DFT results

Compound, Space group, Functional, Average volume per atom [Å³/atom]
K12Ga5Ge7H41, Pm, r²SCAN, 16